interstitial C near the interface of SiO₂ with the polar 4H-SiC faces, (0001) and (000-1), 2.1 Å into the amorphous SiO2 from interface 1, the Si face, (0001), of 4H-SiC against SiO2, bonded to 1 O at charge +2, bonded to 1 H + 1 O + 1 Si at charge -1 / HISS (remark: one site in one model; one charge is only metastable; the defect moves or rebonds away from this site; the same calculation in HSE06 missed its lab check) / trap energy E_T − E_V for the 0/-1 transition, with E_V of 4H-SiC: 4.11 eV